Simulation summary

Co4Ga3Al (No. 123), (1 1 0) face, top layer Co4Ga3Al, then Co4Ga3Al / r2SCAN / outer atoms move out from slab middle (Co): -0.01 Å / outer atoms move out from slab middle (Ga): 0.13 Å / outer atoms move out from slab middle (Al): -0.03 Å
Sr2Ca2As2O (No. 139), (0 0 1) face, top layer Sr, then As / r²SCAN+rVV10 / outer atoms move out from slab middle (Sr): -0.06 Å
potassium phosphide (K3P) (No. 194), (10-10) face, top layer half a layer of K, then K2P / r²SCAN+rVV10 / outer atoms move out from slab middle (K): 0.01 Å
Co2Ge (Pnma), (001) surface, ending in Co over Ge / r2SCAN / outer atoms move out from slab middle (Co): -0.18 Å
V6ZnAl5 (Immm), (011) surface, ending in half a plane of Zn over V / r2SCAN / outer atoms move out from slab middle (Zn): -0.20 Å
orthorhombic barium orthosilicate, (1 0 0) face, top layer Ba, then 3 O, Si and BaO / r2SCAN / outer atoms move out from slab middle (Ba): 0.08 Å
ThAu (No. 63), (1 1 0) face, top layer Au, then Th / r2SCAN / outer atoms move out from slab middle (Au): -0.35 Å
Ta6S (C2/c), (20-1) surface, ending in 2 Ta over 2 Ta and Ta / r2SCAN / outer atoms move out from slab middle (Ta): -0.25 Å
KAgSe (No. 129), (0 0 1) face, top layer K, then Se / r²SCAN+rVV10 / outer atoms move out from slab middle (K): -0.01 Å
Mg2VN3 (No. 15), (2 0 -1) face, top layer Mg2VN3, then Mg2VN3 / r2SCAN / outer atoms move out from slab middle (N): 0.02 Å / outer atoms move out from slab middle (Mg): 0.05 Å / outer atoms move out from slab middle (V): -0.23 Å
InRhO3 perovskite, (1 0 0) face, top layer 2 O, then InO / r2SCAN / outer atoms move out from slab middle (O): -0.20 Å
bowieite (rhodium(III) sulfide), (1 0 0) face, top layer S, then Rh / r2SCAN / outer atoms move out from slab middle (S): -0.01 Å
DyNiP (No. 194), (10-10) face, top layer half a layer of Dy, then NiP / r2SCAN / outer atoms move out from slab middle (Dy): -0.29 Å
CoPd5 (No. 65), (0 1 0) face, top layer 2 Pd, then CoPd / r2SCAN / outer atoms move out from slab middle (Pd): -0.02 Å
Ba5Se4S (No. 71), (0 1 0) face, top layer Ba5Se4S, then Ba5Se4S / r²SCAN+rVV10 / outer atoms move out from slab middle (Ba): -0.06 Å / outer atoms move out from slab middle (Se): -0.01 Å / outer atoms move out from slab middle (S): -0.14 Å
HfPdGe (No. 11), (1 1 -3) face, top layer PdGe3, then 2 Hf / r2SCAN / outer atoms move out from slab middle (Ge): 0.08 Å / outer atoms move out from slab middle (Pd): -0.27 Å